Calculated properties

When a surface Ti atom (bonded to 5 N, and to C of the adsorbate; level with the adsorbate-free surface's top heavy atom) beside intact adsorbed 1,3-dimethylimidazol-2-ylidene on clean TiN(100) (coverage = 0.86/nm2) is calculated with RPBE ΔSCF on r²SCAN+rVV10 geometries (remark: its lab check passed, but had no case like this; its calibration, in a metal, may not carry over; the hole is probably overscreened in this small cell), the core-level Ti 2p3/2 binding energy (from the Fermi level, calibrated to one measured line) is 454.88 eV.

We ran transition-state theory on HSE06-D3(BJ)//r²SCAN+rVV10 on the reaction Ru(dmbd)(CO)3 → Ru(dmbd)(CO)2* + CO (Ru(dmbd)(CO)3 = tricarbonyl(2,3-dimethylbutadiene)ruthenium) at a full inhibitor layer of butylphosphonic acid (bound by BuPO3H2 + OH* → PC4H10O3* + H2O; 3.4 per nm²) on amorphous SiO2 with 4.1 OH per nm² (1.45 nm² cell, gas at 10 Pa) (remark: not checked against measurements; from a constrained structure, not a true saddle; one patch of a glass that a learned potential made; the slab has a lower form; with estimated vibrations) and found that its log10 of the rate constant of the reaction from the adsorbed state in s⁻¹ (250 °C) is -39.9.

We ran r²SCAN on interstitial Fe in α-Al2O3 (space group R-3c) and found that its Bader charge of the Fe atom (defect charge +4) is 1.68 e, its Bader charge of the Fe atom (defect charge +3) is 1.43 e, its Bader charge of the Fe atom (defect charge +2) is 1.03 e, its Bader charge of the Fe atom (defect charge +1) is 0.65 e, its Bader charge of the Fe atom (defect charge 0) is 0.04 e and its Bader charge of the Fe atom (defect charge -2) is -1.19 e.

When the reaction RuO4 → RuO4* (between the inhibitors) at a full inhibitor layer of butylphosphonic acid (bound by BuPO3H2 → PC4H10O3* + ½ H2; 5.7 per nm²), less one molecule per cell, on bare Ru(0001) (1.57 nm² cell) is calculated with r²SCAN+rVV10 (remark: not checked against measurements; other bonds change too; the reference layer relaxed to a lower form), the reaction energy (from the separated reactants to the adsorbed products) is -4.45 eV.

We ran r²SCAN-D4/SMD//B3LYP-D4 on Ge–Si bond oxidation in Ge(SiH3)(OH)2-SiH3 (SiGe model cluster) by aqueous HO2⁻ (multistep oxidation pathway, [etchant] = 1 M, without additional explicit water) (remark: this method missed its lab check; with so few waters the separated reactants lie too high, so the etchant seems too reactive; ωB97M-V's barriers for Ge and SiGe are far above those from measured etch rates) and found that its Gibbs energy barrier at 25 °C (largest rise from the reactants or any minimum reached first) is 19.2 kJ/mol and its log10 of the Eyring rate per bond in s⁻¹ (25 °C, 1 mol/L of etchant) is 9.4.

We ran RPBE on rescaled rev-vdW-DF2 geometries on an adsorbed F atom on the Rh(111) surface (F coverage 1.8 atoms/nm², lowest-energy site) (remark: the same calculation in rev-vdW-DF2 missed its lab check on pure metals) and found that its adsorption energy (F taken from gaseous HF minus ½ H2, negative if exothermic) is 0.32 eV.

When AlN:Mg,Ta (33.3 and 16.7 cat%, respectively), layered hexagonal structure with the layers fixed flat (relaxed lattice parameters and positions (zero stress), one Al24Mg16Ta8N48 SQS, no configurational averaging) is calculated with HSE06 on r²SCAN+rVV10 geometries (remark: not checked against measurements), the energy relative to the wurtzite phase is -9.6 meV per formula unit.

When the carbon–nitrogen complex (C_O–N_O) in ordered Hf0.5Zr0.5O2 (space group No. 7) (ordered alloy, lowest-energy configuration for each charge state) is calculated with r²SCAN (remark: not checked against measurements), the relaxation volume (charge +1, Fermi level at the valence band top) is 5.5 Å³, the relaxation volume (charge +1, Fermi level at the conduction band bottom) is 7.6 Å³, the slope of the formation energy with tensile biaxial strain in the (001) plane (charge +1, Fermi level at the valence band top) is -305 meV/% and the slope of the formation energy with tensile strain under uniaxial stress along [100] (charge +1, Fermi level at the valence band top) is -133 meV/%.

When the reaction C2H4(g) → C2H4* (addition to dangling bonds; one C atom bonds to the bare site) at a bare C atom on otherwise H-terminated 4H-SiC(000-1) (H* on an C next to the site, 0.98 nm² cell) is calculated with HSE06-D3(BJ)//r²SCAN+rVV10 (remark: r2SCAN+rVV10 missed its lab check on barriers), the activation barrier (from the adsorbed state) is 0.12 eV, the transition-state energy (relative to the separated reactants) is -0.14 eV, the reverse barrier is 0.88 eV and the overall barrier (largest rise from any state to a later one) is 0.12 eV.

We ran r²SCAN+rVV10 on the reaction Si-O + H2 → Si-H + H-O of one molecule with one Si-O bond in SiO2 glass with six Si atoms per OH group (represented by Si36O75H6) (one typical site, d(Si–O) = 1.62 Å, ∠Si–O–Si = 131°, attacked Si coordination 4 O, leaving O coordination 2 Si, molecule not yet present) (remark: the glass is a bond-switching model) and found that its Bader charge of the attacked Si is 3.27 e and its Bader charge of the leaving O is -1.63 e.

We ran r²SCAN with HSE06 band edges on lanthanum substituting for lead in PZT 50/50 (space group No. 160) (Wyckoff 3a site with 9 O neighbours, mean distance 2.77 Å, chemical potentials set to the elemental phases) (remark: not checked against measurements) and found that its formation energy with Fermi level in mid gap is -6.11 eV and its most stable charge with Fermi level in mid gap is 1 e.

When a (110) slab in vacuum with 5 cation layers cleaved from bulk α-PbO2-type SnO2 (space group Pbcn) (indices in the a, b, c = 4.7, 5.7, 5.2 Å setting, adsorbate-free) is calculated with r²SCAN+rVV10 (remark: the same calculation in HSE06 missed its lab check; the k-mesh can miss a band edge), the ionisation energy (from the bulk band edge, mean of both faces) is 7.92 eV.